Simulation summary

AlEt3 adsorbed on bare GaN(10-10) (1.01 intact molecules per nm²) was studied in r²SCAN+rVV10 (remark: at best metastable, as a reacted form is lower in r2SCAN+rVV10), where its shortest bond length between an C atom of the adsorbate and an Ga atom of the surface equals 2.18 angstrom, its shortest bond length between an Al atom of the adsorbate and an N atom of the surface equals 1.90 angstrom, its largest Δr(Al–C) upon adsorption equals 0.266 angstrom and its largest Δr(C–H) upon adsorption equals 0.025 angstrom.